Calculated properties

Formula	Symmetry	Case	Functional	Remark	Result	measured
AlN(0001) with 0.75 ML NH2 + 0.25 ML NH3 on the surface Al atoms	-	reaction N-H* + Mo(C6H6)2 → N-Mo(C6H6)(C6H6·H)*, 1.00 nm² supercell	r²SCAN+rVV10	the polar slab has an unscreened field	lower bound on the transition state's imaginary frequency 982 cm-1	-
dissociation of adsorbed CHC into adsorbed C2 and H on Co(0001)	-	-	harmonic transition-state theory on optB88-vdW//rev-vdW-DF2	the same calculation in rev-vdW-DF2 missed its lab check on barriers	log10 of the forward rate constant in s⁻¹ (200 °C) 1.4; log10 of the forward rate constant in s⁻¹ (300 °C) 3.5; log10 of the forward rate constant in s⁻¹ (400 °C) 5.1; log10 of the backward rate constant in s⁻¹ (300 °C, per site at unit coverages) 7.1	-
hydrogen-terminated silicon (111) surface with a single hydrogen atom on every outermost silicon atom	-	ordered monolayer of the alkyne C8H6 (Si-H* + R-C≡CH → Si-CH=CHR*, R = phenyl), 3.13 × 10¹⁴ molecules/cm², 2 per cell	BEEF-vdW on rev-vdW-DF2 geometries	this kind of calculation missed its lab check; such changes were mostly too negative	change in work function on coating (the step in the vacuum level, with no band bending) -0.80 eV	-
a-Si3N4 with 4.3 NH2/nm² and 4.3 NH/nm²	-	(cyclopentadienyl)tris(dimethylamido)hafnium adsorbed on a full inhibitor layer of acetic acid (bound by AcOH + NH2* → C2H3O2* + NH3; 4.3 per nm²), 10 Pa gas pressure, 1.16 nm² cell	transition-state theory on ωB97M-V//r²SCAN+rVV10	not checked against measurements; one patch of a glass that a learned potential made; the slab has a lower form; with estimated vibrations	log10 of the equilibrium fractional coverage by the intact molecule, ignoring reactions (250 °C) -6.5	-
amorphous HfO2 with 6.7×10¹⁴ OH/cm²	-	reaction [C4H10O3P]H* + Hf(MeCp)2Me(OMe) → [C4H10O3P]Hf(MeCp)2(OMe)* + CH4 (Hf(MeCp)2Me(OMe) = methoxo(methyl)bis(methylcyclopentadienyl)hafnium) at a full inhibitor layer of butylphosphonic acid (bound by BuPO3H2 + OH* → PC4H10O3* + H2O; 3.3 per nm²), 10 Pa gas pressure, 1.19 nm² cell	transition-state theory on HSE06-D3(BJ)//r²SCAN+rVV10	not checked against measurements; one patch of a glass that a learned potential made; with estimated vibrations	Arrhenius activation energy of the reaction from the adsorbed state (250 °C) 0.96 eV; log10 of the rate constant of the reaction from the adsorbed state in s⁻¹ (250 °C) 3.1; log10 of the reaction probability per collision (250 °C) -7.9	-
CaSi (calcium monosilicide)	Cmcm	Ca self-interstitial (Ca_i)	PBEsol + defect scattering theory	not checked against measurements	residual resistivity in the dilute limit (averaged over directions) 32.4 μΩ cm per at.%	-
fragmentation Ta(HBr)(NH)Br2(a) → Ta(NH)Br2(a) + HBr(a) on (10-11)-oriented ε-TaN with nitrogen termination	-	-	harmonic transition-state theory on rev-vdW-DF2	this method missed its lab check on barriers	log10 of the forward rate constant in s⁻¹ (200 °C) 8.7; log10 of the forward rate constant in s⁻¹ (300 °C) 9.4; log10 of the forward rate constant in s⁻¹ (400 °C) 9.9; log10 of the backward rate constant in s⁻¹ (300 °C, per site at unit coverages) 4.2	-
isolated GaN(11-20) slab of 11 cation planes built from the P6_3mc wurtzite phase	-	adsorbate-free	r²SCAN+rVV10	this method missed its lab check	change from the bulk in the spacing between cation layers 1 and 2 (counted from the surface, mean of both faces) -16.1 %; change from the bulk in the spacing between cation layers 2 and 3 (counted from the surface, mean of both faces) 4.1 %; change from the bulk in the spacing between cation layers 3 and 4 (counted from the surface, mean of both faces) -1.3 %; change from the bulk in the spacing between cation layers 4 and 5 (counted from the surface, mean of both faces) 0.3 %; change from the bulk in the spacing between cation layers 5 and 6 (counted from the surface, mean of both faces) -0.2 %	-
atomic Cl adsorbed on Si-terminated ZrSi2(021) (axes c < a < b)	-	-	detailed balance with unit sticking on r²SCAN+rVV10//rev-vdW-DF2	the same calculation in rev-vdW-DF2 missed its lab check on binding energies	log10 of the desorption rate constant in s⁻¹ (200 °C) -28.2; log10 of the desorption rate constant in s⁻¹ (300 °C) -20.7; log10 of the desorption rate constant in s⁻¹ (400 °C) -15.5	-
neutral Si–O bond hydrolysis in SiF3–OSi(OH)3 (SiO2 cluster model) in water	-	pure water, 3 explicit water molecules added, via the associative pathway	LC-ωPBE-D3(BJ)/SMD//B3LYP-D4	this method missed its lab check; in ωB97M-V/SMD it lies below a neighboring minimum, so is no barrier from that side	Gibbs energy of the second transition state relative to the separated reactants (H transfer, 25 °C) 2.0 kJ/mol	-
clean TiN(100) surface	-	reaction PhCOOH → C7H5O2* + H* (by O-H scission, with the H going to the surface's N; PhCOOH = benzoic acid), 1.16 nm² supercell	RPBE//r²SCAN+rVV10	not checked against measurements	reaction energy (from the separated reactants to the adsorbed products) -0.06 eV	-
CH3CHCH adsorbed on the Si-terminated Mo3Si(110) surface	-	-	rev-vdW-DF2	-	net Bader charge on the adsorbate -0.84 e; work function change on adsorption (one adsorbate per 1.35 nm²) -0.26 eV; highest harmonic wavenumber of the adsorbate 3019 cm-1	-
bare InP(110)	-	reaction Ga(CH3)3(g) → Ga(CH3)2* + CH3* (dissociative adsorption; Ga(CH3)2 goes to the P atom and CH3 to the In atom) at two bonded surface atoms (bare In and bare P), 1.47 nm² supercell	transition-state theory on r²SCAN+rVV10	this method missed its lab check on barriers	log10 of the rate of crossing the barrier in s⁻¹ (from the gas at 1 Torr, per free site, 700 °C) 4.2; log10 of the rate constant of crossing the barrier in s⁻¹ (from the adsorbed state, 400 °C) 9.5; log10 of the rate constant of crossing the barrier in s⁻¹ (from the adsorbed state, 550 °C) 10.0; log10 of the rate constant of crossing the barrier in s⁻¹ (from the adsorbed state, 700 °C) 10.3	-
one Cr atom on free-standing monolayer h-BN with a Stone-Wales defect	-	where it lands from above, in a periodic sheet of 72 atoms	r²SCAN+rVV10	the atom heals the defect	highest filled level relative to the vacuum (on the atom's side) -3.99 eV; lowest empty level relative to the vacuum (on the atom's side) -2.38 eV	-
TiCl2 (titanium dichloride)	R3m	-	RPBE//rev-vdW-DF2	not checked against measurements	formation energy -1.39 eV/atom	TiCl2 (P-3m1): formation enthalpy = -513.8 kJ/mol (298 K)
CuAu-ordered GaAlAs2	P-4m2	Co on Al's site, an ordered alloy, in the growth that favours it most, with chemical potentials relative to the elements of -0.17 eV for Co and -0.91 eV for Al	r²SCAN with HSE06 band edges	not checked against measurements	formation energy with Fermi level at valence band top (charge +2) 1.64 eV; formation energy with Fermi level at valence band top (charge 0) 1.64 eV; formation energy with Fermi level at valence band top (charge -1) 1.90 eV; formation energy with Fermi level at valence band top (charge -2) 3.84 eV; formation energy with Fermi level in mid gap 0.98 eV	-
the gas-phase dissociative ionization e⁻ + BCl2(O2CH) → BCl(O2CH)⁺ + Cl + 2 e⁻	-	-	r²SCAN-D4//ωB97X-D3(BJ)	not checked against measurements	thermochemical threshold energy at 0 K 11.97 eV	-
hydroxylated α-Al2O3(0001), with 15.3 bridging OH per nm²	-	ordered monolayer of the silanetriol C8H20O3Si (O-H* + R-Si(OH)3 → O-Si(OH)2R* + H2O, R = octyl), 3.41 molecules per nm², 2 per cell	rev-vdW-DF2	this kind of calculation missed its lab check; such tilts were far too large; the silanes aren't cross-linked	mean tilt of the tails from the surface normal 47 degrees	-
gas-phase ion-pair formation e⁻ + Hf(tBu)Cl3 → HfCl3⁻ + tBu⁺ + e⁻	-	-	B2GP-PLYP-D3(BJ)//ωB97X-D3(BJ)	not checked against measurements	thermochemical threshold energy at 0 K 8.45 eV	-
aqueous Si–Ge oxidation reaction between H2O2 and the SiH(SiH3)2–GeH3 molecular cluster model of SiGe	-	microsolvated by 3 additional H2O, c(etchant) = 1 mol/L, oxidation in multiple steps	LC-ωPBE-D3(BJ)/SMD//B3LYP-D4	this method missed its lab check; ωB97M-V's barriers for Ge and SiGe are far above those from measured etch rates	Gibbs energy barrier at 25 °C (largest rise from the reactants or any minimum reached first) 155.3 kJ/mol; log10 of the Eyring rate per bond in s⁻¹ (25 °C, 1 mol/L of etchant) -14.4	-
the reaction SiF* → F* + Si* on Si-terminated C54-TiSi2(111) precovered with 8.8 Si per nm²	-	1.36 nm² cell	RPBE//rev-vdW-DF2	-	activation barrier from the adsorbed reactant 1.16 eV; reverse activation barrier from the separately adsorbed products 1.08 eV; energy of the transition state less that on the clean surface, both relative to the gas 0.56 eV	-
m-ZrO2(-111) hydroxylated with 4.5 bridging OH nm⁻²	-	tetrakis(dimethylamido)hafnium adsorbed on a full inhibitor layer of ethanol (bound by EtOH + OH* → C2H5O* + H2O; 4.5 per nm²), less one molecule per cell,, 10 Pa gas pressure, 1.33 nm² cell	transition-state theory on HSE06-D3(BJ)//r²SCAN+rVV10	not checked against measurements; with estimated vibrations	log10 of the equilibrium fractional coverage by the intact molecule, ignoring reactions (250 °C) -6.2	-
MoO2Cl2 adsorption on clean P4_2/mnm TiO2(110)	-	coverage 0.87 × 10¹⁴ cm⁻², molecular state	rev-vdW-DF2//r²SCAN+rVV10	not checked against measurements; depends on the slab's thickness; at best metastable, as a reacted form is lower in r2SCAN+rVV10	adsorption energy (negative if bound) -1.23 eV	-
reaction RuCl2(CO)3(g) + H2(g) → Ru(s) + 3 CO(g) + 2 HCl(g)	-	-	ωB97M-V with measured sublimation enthalpies	this method missed its lab check	reaction enthalpy at 298 K 0.58 eV	-
anatase TiO2 supercell of 8 formula units with 1 Sc and 1 Ta substituting for Ti	-	lowest-energy configuration found, relaxed to zero stress, space group P-42m	r²SCAN+rVV10	not checked against measurements	largest displacement of O from its ideal site 0.13 Å	-
the gas-phase dissociation ZrOF2 → ZrOF + F	-	-	PBE0-D3(BJ)//ωB97X-D3(BJ)	not checked against measurements	bond dissociation energy at 0 K 6.35 eV	-
isolated system of one neutral iron atom and one neutral osmium atom	-	classical trajectories on the repulsive branch of the lowest potential curve found, at the stated c.m. energy	scalar-relativistic CCSD(T)	not checked against measurements; less sure, as one determinant describes the pair poorly	momentum-transfer cross section (at 100 eV) 3.96 Å²	-
In-Ga-Zn oxide (amorphous, 2:1:3 metal atomic ratio)	-	In atom (neighbours O at 2.08, 2.12, 2.18, 2.21, 2.27 and 2.29 Å; nearest metal Zn at 3.11 Å; 3.53 Å from the defect) at an O vacancy (charge +1; the missing O was bonded to 2 In and 2 Zn; nearest metals Zn at 2.0 Å, In at 2.1 Å, In at 2.4 Å, Zn at 2.8 Å and In at 3.4 Å)	HSE06 on r²SCAN geometries	not checked against measurements; a learned potential made the glass; it may ionize in a larger cell; this method's Ga and In couplings were 30 to 70% too small in two measured radicals; the isotropic part lacks core polarization; this form is never the stable one in HSE06	isotropic ¹¹⁵In hyperfine coupling 113 MHz; principal ¹¹⁵In hyperfine value (smallest in size) 112 MHz; principal ¹¹⁵In hyperfine value (middle in size) 113 MHz; principal ¹¹⁵In hyperfine value (largest in size) 114 MHz	-
clean Cu(111)	-	surface Cu atom (bonded to 9 Cu, and to Br of the adsorbate; level with the adsorbate-free surface's top heavy atom; one of 4 alike) beside reacted BBr3 (split into BBr2 (on Cu) and Br (on Cu)), 1.14 nm⁻² coverage	RPBE ΔSCF on r²SCAN+rVV10 geometries	its lab check passed, but had no case like this; other products may be lower	core-level Cu 2p3/2 binding energy (from the Fermi level, calibrated to one measured line) 932.61 eV; core-level Cu 2p3/2 binding-energy shift (relative to the substrate's own line) -0.20 eV	-
NbC	Fm-3m	cleavage on the (110) plane, cut between atomic planes 1.58 Å apart, with Nb and C outermost on both sides	DFT-r2SCAN	r2SCAN probably overstates the clean faces' magnetism	traction (at a rigid opening of 1.4 Å) 26.2 GPa; traction (at a rigid opening of 1.9 Å) 14.7 GPa; traction (at a rigid opening of 2.6 Å) 6.29 GPa; traction (at a rigid opening of 3.6 Å) 1.83 GPa	-
amorphous In-Ga oxide (In:Ga = 3:1)	-	O atom (bonded to 3 In; 3.06 Å from the defect) at interstitial H (charge -1; as H on metal; nearest metals In at 1.8 Å, In at 1.9 Å, Ga at 2.8 Å, Ga at 3.0 Å and Ga at 3.7 Å)	LAK on r²SCAN geometries	such values missed their lab check; a learned potential made the glass; usually not the lowest form at this charge	quadrupole coupling C_Q of ¹⁷O 4.78 MHz	-
amorphous ternary oxide containing gallium and zinc in a mole ratio of 1 to 5	-	O atom (bonded to 2 Ga and 2 Zn; 3.99 Å from the defect) at interstitial H (charge -1; as a hydroxyl; nearest metals Ga at 2.4 Å, Zn at 2.5 Å, Zn at 2.5 Å, Zn at 2.6 Å and Zn at 3.0 Å)	DFT-r2SCAN	such values missed their lab check; a learned potential made the glass; it may ionize in a larger cell; metals trap two of the electrons, and in HSE06 such forms are almost never as stable as charge +1; includes a lasting rearrangement of the glass	quadrupole coupling C_Q of ¹⁷O -2.47 MHz; field-gradient asymmetry η 0.56	-